At the LAK on r2SCAN geometries level, an H atom (of a hydroxyl; nearest O at 0.973 and 2.06 Å; its O has Zn at 2.02 Å (which has 5 O), Zn at 2.03 Å (4 O), In at 2.45 Å (6 O)) at interstitial H (charge +1; as a hydroxyl; nearest metals Zn at 2.4 Å, In at 2.5 Å, Zn at 2.5 Å, In at 2.6 Å and In at 2.6 Å) in amorphous InGaZnO_x (In/Ga/Zn molar ratio 4/2/3) (remark: such values missed their lab check, which had only other elements; a learned potential made the glass) shows a ²H NMR quadrupolar coupling parameter C_Q of 0.273 MHz and an asymmetry parameter η of the electric field gradient tensor of 0.04.
According to r²SCAN, an H atom (of a hydroxyl; nearest O at 0.981 and 2.04 Å; its O has In at 2.15 Å (which has 5 O), In at 2.25 Å (5 O), In at 2.35 Å (4 O)) at interstitial H (charge -1; as a hydroxyl; nearest metals In at 2.5 Å, In at 2.7 Å, Zn at 2.7 Å, In at 2.8 Å and Ga at 3.0 Å) in amorphous InGaZnO_x (In/Ga/Zn molar ratio 2/1/1) (remark: such values missed their lab check, which had only other elements; a learned potential made the glass; metals trap two of the electrons, and in HSE06 such forms are almost never as stable as charge +1; includes a lasting rearrangement of the glass) has a ²H NMR quadrupolar coupling parameter C_Q of 0.249 MHz and an asymmetry parameter η of the electric field gradient tensor of 0.05.